Calculated properties

gaseous InMe2(O2CH), name: (formato)dimethylindium / G0W0@ωB97X-D3(BJ)//ωB97X-D3(BJ) / ionisation energy of occupied level 1, counted from the highest, degenerate levels grouped 10.0 eV
hydroxylated w-ZnO(0001) with a bridging OH coverage of 5.6 nm⁻², surface Zn atom (bonded to 3 O, and to O of the adsorbate; 1.2 Å below the adsorbate-free surface's top heavy atom) beside the adsorbed product of the step O-InMe(dmp)* + H2O → O-In(OH)(dmp)* + CH4 (earlier: InMe2(dmp) binds at O-H and loses Me as CH4; dmp = 3-dimethylaminopropyl), adsorbed at a surface density of 0.92 × 10¹⁴ per cm² / r2SCAN+rVV10 (remark: the slab has an unscreened polarization field; the product may have lower forms) / length of the shortest zinc–oxygen bond 1.98 Å / longest Zn–O bond length 2.02 Å / Zn–O(ads) bond length 2.02 Å
charge-neutral 180° domain wall in single-layer PbGeTe<sub>2</sub> of the SnS type, Ge and Te above and Pb and Te below, started on a row with an upper metal, two walls per 10 cells / PBEsol (remark: not checked against measurements; the wall may be at a saddle, and functionals differ widely) / wall line energy γ<sub>DW</sub> (negative values indicate a preference for stripes) 27.88 meV/Å / DW width, steepest-gradient estimate between rows 8.0 Å / maximum polar displacement within a domain as a fraction of the single-domain value 0.98
IrSi (space group Pnma), interstitial Ar, under 1 bar of Ar, if no compound forms / PBEsol on rescaled r2SCAN geometries (remark: not checked against measurements; the small cell strains the interstitial, raising its energy) / log10 of the equilibrium concentration of dissolved Ar in atoms per host atom at 100 °C -115.8 / log10 of the equilibrium concentration of dissolved Ar in atoms per host atom at 400 °C -67.3 / log10 of the equilibrium concentration of dissolved Ar in atoms per host atom at 800 °C -44.8
the reaction Hf(CH3)2Cp2* → Hf(CH2)(CH3)Cp2* + H* on Hf/N-terminated HfN(100) / rev-vdW-DF2 (remark: this method puts whole depositions too far uphill; an adsorbed state has a lower form, perhaps behind a barrier) / reaction energy with each species adsorbed separately -0.39 eV
a-GeS<sub>2</sub>, reaction Ge-S + HBr → Ge-Br + H-S of one molecule with one Ge-S bond, for one 2.21 Å Ge–S bond chosen for its low-energy transition state, attacked Ge coordinated by 4 S, leaving S by 2 Ge, Ge–S–Ge angle 99° / rev-vdW-DF2 on r2SCAN+rVV10 geometries (remark: the same calculation in r2SCAN+rVV10 missed its lab check on reaction energies; a learned potential made the glass; the attacked bond doesn't fully break) / energy of reaction from the separated gas molecule and glass, negative when energetically favored -0.26 eV
α-PbO<sub>2</sub>-structured TiO<sub>2</sub> with 1 Be_Ti and 1 W_Ti substitutions in 16 formula units, most stable configuration found, fully relaxed cell, P1 symmetry / r2SCAN+rVV10 (remark: not checked against measurements; the α-PbO2-type cell is partly reconstructed; the α-PbO2-type cell's phonons weren't tested) / average length of the bonds to titanium 1.938 Å / Ti-site ECoN 5.5 / average length of the bonds to tungsten 1.890 Å / W-site ECoN 5.5 / average length of the bonds to beryllium 1.647 Å / Be-site ECoN 3.7
amorphous In-Ga-Zn-O (In:Ga:Zn = 5:1:6), O atom (bonded to 2 In and 2 Zn at 2.02 to 2.23 Å), quenched structure 5, no defects / HSE06 on r2SCAN geometries (remark: such values missed their lab check; a learned potential made the glass) / ¹⁷O quadrupolar coupling constant C_Q 3.08 MHz
tantalum adatom on rhodium (110) / RPBE (remark: the same calculation in r2SCAN+rVV10 missed its lab check on barriers; the adatom is metastable, as it's lower once it enters or rearranges the surface) / surface migration energy by the hopping mechanism, easiest direction 0.309 eV / E<sub>a</sub> for hopping along the second-fastest diffusion direction 1.946 eV / exchange diffusion barrier with a surface atom 0.300 eV
4H-silicon carbide, pair made of a phosphorus substitutional on silicon and a carbon-site vacancy, quasi-cubic (k) C and Si sites, total magnetic moment 1 μ_B for q = +2 and 0 μ_B for q = +1, metastable configuration for q = +1 / HSE06 / transition level ε(+2/+1) measured from the VBM 0.95 eV / transition level ε(+2/+1) measured down from the CBM 2.19 eV
monoclinic ZrO2 (space group P21/c), Hf on Zr's site next to interstitial F, charge -1, atom: F with 3 Zr at 2.18 to 2.44 Å and 6 O at 2.28 to 2.63 Å, part of the defect / PBEsol ΔSCF on r2SCAN geometries (remark: such values missed their lab check, which had only other elements) / F 1s binding energy minus that of fluorine substituting for oxygen in charge state +1 -1.85 eV
elementary step HCOOH* ⟶ COOH* + H* on a Ru(0001) surface precovered with hexafluoroacetylacetonate at 1.3 nm⁻², 1.59 nm² cell, hfac: hexafluoroacetylacetonate / RPBE//rev-vdW-DF2 / E<sub>a</sub> of the reverse step, with the products adsorbed apart as the reference 0.98 eV
α-cristobalite SiO2(101) with 4.9 single silanols per nm², C atom (in a molecule with no bond to the surface; bonded to 3 H and C; one of 3 alike) of intact adsorbed tBuNHNH2, coverage 0.61 per nm² / PBEsol ΔSCF on r2SCAN+rVV10 geometries (remark: its lab check passed, but had no case like this) / C 1s BE (vs. E<sub>vac</sub> of the adsorbate-free surface, one-point calibration to experiment) 290.79 eV
bare Pt(111), ordered monolayer of the thiol C11H24OS (R-SH → RS* + ½ H2, R = 11-hydroxyundecyl), 4.28 molecules per nm², 2 per cell / r2SCAN+rVV10 on rev-vdW-DF2 geometries (remark: not checked against measurements) / monolayer formation energy per molecule from the uncoated substrate and the vapor (negative values favorable) -2.69 eV / substrate workfunction (WF) before SAM deposition 5.84 eV
Ge(111) bearing one H per top Ge atom, following adsorption of 6.4 H per nm², lateral cell area of 1.25 nm² / HSE06//r2SCAN+rVV10 (remark: a rebuilt layer, which a real surface needn't reach; r2SCAN+rVV10 missed its lab check on level shifts) / highest occupied energy level in the top half of the slab with respect to vacuum -4.78 eV / LUMO energy of the top half of the slab with respect to the vacuum level -3.46 eV
amorphous In-Ga-Zn-O (In:Ga:Zn = 2:3:1), O atom (of a hydroxyl; neighbours Ga at 1.87 Å (which has 4 O), In at 2.26 Å (5 O), In at 2.45 Å (5 O); H at 1.032 Å; 1.03 Å from the defect) at interstitial H (charge -1; as a hydroxyl; nearest metals Ga at 2.3 Å, Ga at 2.4 Å, In at 2.7 Å, In at 2.8 Å and In at 3.0 Å) / r2SCAN (remark: such values missed their lab check; a learned potential made the glass; metals trap two of the electrons, and in HSE06 such forms are almost never as stable as charge +1; includes a lasting rearrangement of the glass) / ¹⁷O quadrupolar coupling constant C_Q 3.80 MHz / η (EFG) 0.62